Simulation summary

Q: What does HISS+SOC give for a (100)-oriented surface of HfNi2Cu (space group I4/mmm, No. 139) (7.5-Å-thick slab)?
A: The DOS within ~0.2 eV of E_F is 0.504 states/eV per atom.

Task: estimate the HSE result for the (11-20) surface of Sc2InSe (space group P63/mmc) (7.3 Å film).
Answer: DOS within ~0.2 eV of E_F 0.610 states/eV per atom

Task: estimate the HSE result for a (010) film of CaZr5N6 (about 15 Å thick ({110} on the underlying cubic axes)).
Answer: DOS within ~0.2 eV of E_F 0.254 states/eV per atom

Q: What does HSE give for the (100) surface of HfTa2Al2 (space group P4/mbm) (10.7 Å film)?
A: The DOS within ~0.2 eV of E_F is 0.594 states/eV per atom.

Task: estimate the GGA-PBEsol result for a (010)-oriented surface of W4Ni3 (space group Cm, No. 8) (4.0-Å-thick slab) (remark: doubtful: the cell's symmetry or starting geometry may have kept it from a lower structure).
Answer: DOS within ~0.2 eV of E_F 1.303 states/eV per atom

Task: estimate the GGA-PBEsol result for Rh5AgIn4 (space group P4/mmm, No. 123).
Answer: DOS within ~0.2 eV of E_F 0.385 states/eV per atom, polycrystalline shear modulus in the Voigt-Reuss-Hill approximation 66.26 GPa, Hill Young's modulus E_H 176.4 GPa, C11 222.5 GPa, C12 153.5 GPa and C13 146.3 GPa

Q: What does OFR2 give for Pd3Te2 (space group Cmcm, No. 63)?
A: The DOS within ~0.2 eV of E_F is 0.610 states/eV per atom.

Task: estimate the HSE12s+SOC result for a (100)-oriented surface of Sc5GeTe4 (space group I4/m, No. 87) (9.1-Å-thick slab).
Answer: DOS within ~0.2 eV of E_F 0.489 states/eV per atom

Task: estimate the GGA-PBEsol result for RhCuSe4 (space group P2/m, No. 10).
Answer: DOS within ~0.2 eV of E_F 0.277 states/eV per atom, polycrystalline shear modulus in the Voigt-Reuss-Hill approximation 31.88 GPa, Hill Young's modulus E_H 78.83 GPa, ν_H 0.236, longitudinal sound velocity v_l (polycrystalline) 3.666 km/s and transverse elastic wave velocity in the polycrystal 2.154 km/s

Q: What does r²SCAN give for Pd7CuP2 (space group I4/mmm, No. 139) (remark: doubtful)?
A: The DOS within ~0.2 eV of E_F is 0.482 states/eV per atom.

Q: What does GGA-PBEsol give for the (101) surface of Cu2O (space group P43212) (3.5 Å film)?
A: The DOS within ~0.2 eV of E_F is 0.718 states/eV per atom.

Task: estimate the GAM result for a (110)-oriented surface of Au2CuSn4 (space group C2/m, No. 12) (11.6-Å-thick slab).
Answer: DOS within ~0.2 eV of E_F 0.424 states/eV per atom

Task: estimate the LDA result for a (001)-oriented surface of Au2Al (space group Pnma, No. 62) (17.7-Å-thick slab).
Answer: DOS within ~0.2 eV of E_F 0.298 states/eV per atom

Q: What does GGA-PBEsol give for NiAgCu2 (space group R-3m)?
A: The DOS within ~0.2 eV of E_F is 0.554 states/eV per atom, the Fermi-surface average of v_F is 5.276 10⁵ m/s, the polycrystalline shear modulus in the Voigt-Reuss-Hill approximation is 56.96 GPa, the Hill Young's modulus E_H is 153.0 GPa, the C11 is 263.3 GPa and the C12 is 124.3 GPa.

Q: What does GGA-PBEsol give for a (11-20)-oriented surface of Mn2Fe5Co (space group P-6m2, No. 187) (4.9-Å-thick slab) (remark: doubtful: the cells may differ in a second way, such as a distortion that only some of them made, so their differences needn't come from the stated change)?
A: The DOS within ~0.2 eV of E_F is 1.276 states/eV per atom, the spin polarization near E_F is -20.23 % and the largest on-site spin moment is 3.770 μ_B.

Task: estimate the HSE result for a film with its surfaces parallel to the (100) planes of SrMgAg5 (thickness ≈ 7 Å) (remark: doubtful).
Answer: DOS within ~0.2 eV of E_F 0.298 states/eV per atom